formula & symmetry & system & method & remark & surface formation energy [J/m2] \\
\hline
FeRh & P4/nmm & (103) surface & r²SCAN & - & 2.42 \\
ReIrGa5Si & C2/m & (110) surface & r²SCAN & - & 1.06 \\
Ti9O2N4(10-12) slab & P-3c1 & - & r²SCAN & - & 2.17 \\
Ac2MgHfTe6 & P21/c & (11-2) surface & r²SCAN+rVV10 & - & 0.58 \\
CaAlCrO4(001) slab & Pnma & - & r²SCAN & - & 1.79 \\
TiSnS2(0001) slab & P-3m1 & - & r²SCAN+rVV10 & - & 0.21 \\
Bi5Nb3O16(110) slab & P2 & - & r²SCAN & - & 0.82 \\
Na2MgSnSi4O12 & C2 & (110) surface & r²SCAN & may be polar & 1.54 \\
Ca7CuZn8O16(30-1) slab & P2_1 & - & r²SCAN & - & 1.07 \\
Ac3P2S(010) slab & Immm & - & r²SCAN+rVV10 & - & 0.79 \\
InTa2S4(010) slab & Pmm2 & alternate slab termination & r²SCAN & - & 0.14 \\
MgZr3C2N2 & P-4m2 & (201) surface & r²SCAN & - & 1.66 \\
Cd4ZnBe3S8(010) slab & Pc & - & r²SCAN+rVV10 & - & 0.61 \\
CoAl2Te4(0001) slab & P-3m1 & - & r²SCAN+rVV10 & - & 0.12 \\
VPt8(411) slab & I4/mmm & - & PBEsol & - & 2.16 \\
Ag2O3 & Fdd2 & (111) surface & r²SCAN & - & 0.85 \\
Hf3Ge & P42/n & (120) surface & r²SCAN & - & 1.93 \\
BaPbSe2 & P21/c & (011) surface & r²SCAN & - & 0.33 \\
ErOF & Pnma & (001) surface & r²SCAN & - & 1.14 \\
LaSi2(110) slab & P4_332 & - & r²SCAN & - & 0.61 \\
Sr4PtBO3N(112) slab & P4/nmm & - & r²SCAN+rVV10 & - & 0.93 \\
TiGaAlGe & P4/nmm & (001) surface & LDA & - & 1.19 \\
MgTiPd2(110) slab & Fm-3m & - & r²SCAN & - & 1.41 \\
La15RuO16Se4S8(102) slab & Pmm2 & - & r²SCAN & may be polar & 0.75 \\
KPtGa6(001) slab & P4/mmm & - & r²SCAN & - & 0.80 \\
K2PbSnBr2Cl4(-111) slab & P1 & - & r²SCAN+rVV10 & - & 0.24 \\
Al2SF4(112) slab & P4_2/n & - & r²SCAN & - & 0.55 \\
Zn26SnTe27(01-11) slab & P3m1 & - & r²SCAN+rVV10 & may be polar & 0.50 \\
SrCaCu2Al(011) slab & Imm2 & - & r²SCAN & - & 0.66 \\
Ga2GeTe2(10-18) slab & P-3m1 & - & r²SCAN+rVV10 & - & 0.66 \\
LiBO2(10-2) slab & P2_1/c & - & r²SCAN & - & 0.39 \\
MnTi2O4(100) slab & Fd-3m & - & r²SCAN & - & 1.21 \\